LAK on r2SCAN geometries predicts that an In atom (bonded to 5 O; to 6 O without the defect; 2.45 Å from the defect) at an O vacancy holding one H (charge -1; as H on metal; the missing O was bonded to 1 In and 3 Zn; nearest metals Zn at 1.7 Å, Zn at 1.9 Å, Zn at 2.0 Å, In at 2.4 Å and Zn at 3.6 Å) in amorphous InGaZnO_x (In/Ga/Zn molar ratio 1/1/4) (remark: such values missed their lab check, which had only other elements; a learned potential made the glass; it may ionize in a larger cell; metals trap two of the electrons, and in HSE06 such forms are almost never as stable as charge +1; includes a lasting rearrangement of the glass) has a ¹¹⁵In NMR quadrupolar coupling parameter C_Q of -232 MHz.